First-principles data

Calculations on the (01-12) surface of TiVO3 [R-3] with DFT-r2SCAN (remark: on (01−12), C next to V, O to Ti) yield an E_ads(dissociated CO2, adjacent fragments, r2SCAN) of -0.80 eV.